Formula & Symmetry & System & Functional & Remark & Result \\
\hline
Fe2Pd6Ag & C2/m & - & HSE06 & - & density of electronic states g(E) within roughly 0.2 eV on either side of the Fermi level 0.382 states/eV per atom; spin polarization near the Fermi level -44.19 %; maximum atom-resolved spin moment 3.657 μB \\
AlWNbTi (110) & P4mm, #99 & film thickness 4.6 Å & TM & - & density of electronic states g(E) within roughly 0.2 eV on either side of the Fermi level 1.172 states/eV per atom \\
Sn₄AuNi (010) & P2₁/c, #14 & film thickness 12.7 Å & PBEsol & - & density of electronic states g(E) within roughly 0.2 eV on either side of the Fermi level 0.493 states/eV per atom \\
AuMgSb & - & (110) slab, approximately 11 Å thick, indexed in the ordered unit cell, with Sn on the outermost Mg sites & TASK & doubtful & density of electronic states g(E) within roughly 0.2 eV on either side of the Fermi level 0.220 states/eV per atom \\
HgEu (110) & Pm3̄m, #221 & film thickness 10.7 Å & HSE06 & doubtful & density of electronic states g(E) within roughly 0.2 eV on either side of the Fermi level 0.636 states/eV per atom \\
TaWAs₃ & C2/m, #12 & - & r2SCAN & - & density of electronic states g(E) within roughly 0.2 eV on either side of the Fermi level 0.372 states/eV per atom \\
ScAu5 & C2/m & - & r2SCAN & - & density of electronic states g(E) within roughly 0.2 eV on either side of the Fermi level 0.372 states/eV per atom \\
AlCu₂Co₂ & I4/mmm, #139 & - & HISS & doubtful: the run may have ended in a false, metastable or unconverged electronic or spin state & density of electronic states g(E) within roughly 0.2 eV on either side of the Fermi level 0.229 states/eV per atom; spin polarization near the Fermi level -4.31 %; maximum atom-resolved spin moment 1.779 μB \\
Al₅GaLa₂ (010) & Amm2, #38 & film thickness 13.2 Å & HSE06 & doubtful & density of electronic states g(E) within roughly 0.2 eV on either side of the Fermi level 0.366 states/eV per atom \\
Ba5CaMg4 & P4/mmm & (101) surface, 12.6 Å film & LDA & doubtful & density of electronic states g(E) within roughly 0.2 eV on either side of the Fermi level 0.983 states/eV per atom \\
Ni₃Nb & - & (0001) slab, approximately 13 Å thick, with Ti on the outermost Nb sites & r2SCAN & - & density of electronic states g(E) within roughly 0.2 eV on either side of the Fermi level 0.395 states/eV per atom \\
Ta2NbCo9 & R-3m & (0001) surface, 6.2 Å film & r2SCAN & - & density of electronic states g(E) within roughly 0.2 eV on either side of the Fermi level 0.759 states/eV per atom; spin polarization near the Fermi level -31.56 %; maximum atom-resolved spin moment 1.333 μB \\
CuNi₂Sb & - & (110) slab, approximately 10 Å thick, with Au on the outermost Cu sites & r2SCAN & - & density of electronic states g(E) within roughly 0.2 eV on either side of the Fermi level 0.571 states/eV per atom \\
GaTi₃ & - & (111) slab, approximately 9 Å thick, with Al on the outermost Ga sites & vdW-DF-cx & - & density of electronic states g(E) within roughly 0.2 eV on either side of the Fermi level 1.132 states/eV per atom; spin polarization near the Fermi level 11.85 %; maximum atom-resolved spin moment 0.687 μB \\
Ca2Mg3Au2Ga & Cm & (010) surface, 8.7 Å film & PBEsol & doubtful & density of electronic states g(E) within roughly 0.2 eV on either side of the Fermi level 0.608 states/eV per atom \\
CuScGe & P6̄2m, #189 & - & HISS & - & density of electronic states g(E) within roughly 0.2 eV on either side of the Fermi level 0.097 states/eV per atom \\
NiIrY₂ (110) & Fm3̄m, #225 & film thickness 9.5 Å & PBEsol & - & density of electronic states g(E) within roughly 0.2 eV on either side of the Fermi level 0.607 states/eV per atom \\
Al₆Cu₃Co (112̄0) & P3m1, #156 & film thickness 8.1 Å & r2SCAN+rVV10 & - & density of electronic states g(E) within roughly 0.2 eV on either side of the Fermi level 0.306 states/eV per atom \\
GaMg₂ (101̄0) & R32, #155 & film thickness 6.2 Å & r2SCAN & - & density of electronic states g(E) within roughly 0.2 eV on either side of the Fermi level 0.398 states/eV per atom \\
Ni₆HfSi₆ (101̄1) & P6/mmm, #191 & film thickness 11.1 Å & PBEsol & - & density of electronic states g(E) within roughly 0.2 eV on either side of the Fermi level 0.588 states/eV per atom \\
Ir₂CaB₂ (010) & Fddd, #70 & film thickness 4.6 Å & LDA & doubtful & density of electronic states g(E) within roughly 0.2 eV on either side of the Fermi level 0.366 states/eV per atom \\
Ir₃FeRu (100) & C2/m, #12 & film thickness 9.7 Å & TM & - & density of electronic states g(E) within roughly 0.2 eV on either side of the Fermi level 1.140 states/eV per atom; spin polarization near the Fermi level -4.28 %; maximum atom-resolved spin moment 2.684 μB \\
In₆Rh₅ (001) & Immm, #71 & film thickness 6.8 Å & r2SCAN+SOC & - & density of electronic states g(E) within roughly 0.2 eV on either side of the Fermi level 0.446 states/eV per atom \\
FeCo4Pt & P6/mmm & (10-10) surface, 6.9 Å film & HSE06 & - & density of electronic states g(E) within roughly 0.2 eV on either side of the Fermi level 0.258 states/eV per atom; spin polarization near the Fermi level -25.11 %; maximum atom-resolved spin moment 3.363 μB \\
Pb₃Au (110) & I4̄2m, #121 & film thickness 8.5 Å & LDA & doubtful & density of electronic states g(E) within roughly 0.2 eV on either side of the Fermi level 0.585 states/eV per atom \\
CrTa₂Se₆ & C2/m, #12 & 2D form, 1-layer slab & rVV10 & - & density of electronic states g(E) within roughly 0.2 eV on either side of the Fermi level 0.358 states/eV per atom; spin polarization near the Fermi level -39.20 %; maximum atom-resolved spin moment 2.532 μB \\
Mo₂W₃V₃ (100) & Immm, #71 & film thickness 4.6 Å & HSE06 & - & density of electronic states g(E) within roughly 0.2 eV on either side of the Fermi level 0.761 states/eV per atom \\
ScHfN2 & R-3m & (11-20) surface, 7.9 Å film & r2SCAN+SOC & - & density of electronic states g(E) within roughly 0.2 eV on either side of the Fermi level 0.441 states/eV per atom \\
Au2Al & Cmc21 & (010) surface, 4.4 Å film & r2SCAN & - & density of electronic states g(E) within roughly 0.2 eV on either side of the Fermi level 0.298 states/eV per atom \\
Al₆Fe₅Mn (010) & Cmmm, #65 & film thickness 6.1 Å & PBEsol & - & density of electronic states g(E) within roughly 0.2 eV on either side of the Fermi level 1.115 states/eV per atom; spin polarization near the Fermi level -60.06 %; maximum atom-resolved spin moment 2.506 μB \\
CoSrSi (100) & P4/nmm, #129 & film thickness 3.9 Å & HSEsol & - & density of electronic states g(E) within roughly 0.2 eV on either side of the Fermi level 0.437 states/eV per atom \\
GaCu₄Pt (112̄0) & P3̄m1, #164 & film thickness 4.1 Å & r2SCAN & doubtful: the k-mesh, or the interpolation on it, may be too coarse & density of electronic states g(E) within roughly 0.2 eV on either side of the Fermi level 0.507 states/eV per atom \\